DFT results

DFT (r2SCAN) run on PbSnS3 (space group #221), under 12 GPa finished: Poisson's ratio (Voigt–Reuss–Hill average) = 0.319, longitudinal acoustic velocity (polycrystalline average) = 5.335 km s⁻¹, aggregate shear-wave velocity VS = 2.753 km s⁻¹, θD from the mean sound velocity = 329.9 K
DFT (PBEsol) run on ordered Sn0.5Si0.5O2 (space group #216) finished: G_Hill = 22.16 GPa, Young's modulus E in the Hill approximation = 62.30 GPa, elastic stiffness constant C11 = 124.9 GPa, elastic stiffness constant C12 = 102.7 GPa, elastic stiffness constant C44 = 35.09 GPa
HSE03 run on Hf3Ga2 (space group P4/mbm) finished: computed VBM–CBM gap = 0.00 eV
hybrid DFT (HSE06) run on AgAlPbSe4 (space group #82) finished: computed minimum direct energy gap = 1.337 eV, harmonic mean of the directional hole effective masses = 0.331 m₀
HSEsol run on ScGeBiTe4, two-dimensional crystal (remark: doubtful) finished: CBM depth below vacuum = 4.98 eV
PET-MAD-S 1.6 (machine-learned potential) run on Mg4SSe2Te (space group R3m) finished: bulk modulus B0 = 46 GPa
HSEsol run on K3Ag2AuAs2 (space group #12), (001) biaxial strain, ε = +2.4% finished: computed VBM–CBM gap = 1.65 eV
DFT (PBEsol) run on thortveitite-type indium germanate, strained +1.5% in shear between [001] and [010] finished: electron effective mass m* = 0.24 m₀